| formula | space group | theory | remark | result |
|---|---|---|---|---|
| MnFe3 | #187 | r2SCAN | - | imaginary dielectric function ε2 (interband only) at 0.5 eV 40; imaginary dielectric function ε2 (interband only) at 0.75 eV 25; imaginary dielectric function ε2 (interband only) at 1 eV 18; imaginary dielectric function ε2 (interband only) at 1.25 eV 16; imaginary dielectric function ε2 (interband only) at 1.5 eV 16; imaginary dielectric function ε2 (interband only) at 2 eV 19 |
| KInPuCl5 | #2 | r2SCAN+rVV10 | - | minimum Pu–Cl interatomic distance 2.67 Å; minimum In–Cl interatomic distance 2.87 Å; minimum K–Cl interatomic distance 3.11 Å |
| Sr3Ga2Ge3 | #63 | r2SCAN | - | ε1 at 633 nm 11; imaginary permittivity ε″ at 633 nm 16 |
| Y5Si3H | P63/mcm | r2SCAN | - | mean imaginary part of the interband dielectric function from 800 to 2500 nm 20 |
| Au4In3Ga4 | Immm | r2SCAN | - | ⟨V_Bader⟩(Au) 24.5 Å³; ⟨V_Bader⟩(In) 20.1 Å³; ⟨V_Bader⟩(Ga) 15.7 Å³ |
| Mg3Pd3Ga8 | #71 | r2SCAN | - | V/N 17.5 A^3/atom |
| CoIr2Ga3 | #123 | r2SCAN | - | hyperbolic spectral bandwidth Δ(ħω) 0.00 eV; mean imaginary part of the interband dielectric function from 800 to 2500 nm 25 |
| Mg14MnBi | #187 | r2SCAN | - | shortest Mg–Mg distance 3.08 Å; minimum Mg–Mn interatomic distance 3.08 Å; minimum Mg–Bi interatomic distance 3.17 Å |
| Mg3Ni2Sn | Fd-3m | r2SCAN | metallic, and in good metals electrons carry most of the heat | ratio of bulk modulus to shear modulus 1.95; compressional wave velocity 5.33 km/s; transverse sound velocity 2.94 km/s; mean acoustic wave velocity 3.28 km/s; Debye characteristic temperature 380 K; glass limit of κ_lat 0.95 W/m·K |
| Pd9InSn2 | #123 | r2SCAN | - | imaginary dielectric function ε2 (interband only) at 0.5 eV 37; imaginary dielectric function ε2 (interband only) at 0.75 eV 26; imaginary dielectric function ε2 (interband only) at 1 eV 25; imaginary dielectric function ε2 (interband only) at 1.25 eV 44; imaginary dielectric function ε2 (interband only) at 1.5 eV 52; imaginary dielectric function ε2 (interband only) at 2 eV 31 |
| Sr2ZnBiN | #123 | r2SCAN | - | reflectivity for light of wavelength 450 nm 40 %; reflectivity for light of wavelength 550 nm 34 %; reflectivity for light of wavelength 633 nm 35 %; reflectivity for light of wavelength 650 nm 36 % |
| V3Cr3Mn2 | #47 | r2SCAN | metallic, and in good metals electrons carry most of the heat | ratio of bulk modulus to shear modulus 1.17; compressional wave velocity 5.72 km/s; transverse sound velocity 3.62 km/s; mean acoustic wave velocity 3.98 km/s; Debye characteristic temperature 504 K; glass limit of κ_lat 1.3 W/m·K |